* clean (100) surface of TiN, reaction MoCl5 → MoCl4* + Cl* at a full inhibitor layer of thiophene (bound by thiophene → C4H3S* + ½ H2; 3.9 per nm²), less one molecule per cell,, 1.78 nm² surface unit cell, gas-phase pressure of 10 Pa: transition-state theory on optB88-vdW//r2SCAN+rVV10 (remark: not checked against measurements; its electronic state is in doubt; with estimated vibrations) log10(r_fwd / s⁻¹) per site at 400 °C, reverse reaction neglected 4.1
* clean Ru(0001) surface, reaction MoO2Cl2 → MoO2Cl* + Cl* at a full inhibitor layer of butanal (bound by butanal → C4H7O* + ½ H2; 3.8 per nm²), less one molecule per cell,, 1.57 nm² surface unit cell, gas-phase pressure of 10 Pa: transition-state theory on rev-vdW-DF2//r2SCAN+rVV10 (remark: not checked against measurements; the inhibitors move aside, over an unknown barrier; with estimated vibrations) log10(r_fwd / s⁻¹) per site at 400 °C, reverse reaction neglected 4.2
* a-Al2O3 (7.2 OH/nm²), reaction PhPO3H2 → PC6H6O3* + H* (PhPO3H2 = phenylphosphonic acid), 1.11 nm² surface unit cell, gas-phase pressure of 10 Pa: transition-state theory on rev-vdW-DF2//r2SCAN+rVV10 (remark: this method missed its lab check on sticking probabilities; includes a surface proton's move; no saddle was found; one patch of a glass that a learned potential made; the slab has a lower form) log10(r_fwd / s⁻¹) per site at 250 °C, reverse reaction neglected 4.3
* amorphous SiO2 with 4.1 OH per nm², reaction O-H* + Mo(C6H6)2 → O-Mo(C6H6)(C6H6·H)*, 1.45 nm² cell, gas at 10 Pa: transition-state theory on r2SCAN+rVV10 (remark: this method missed its lab check on sticking probabilities; a lower path may exist; a structure isn't fully relaxed; one patch of a glass that a learned potential made; the slab has a lower form) log10(r_fwd / s⁻¹) per site at 250 °C, reverse reaction neglected -0.2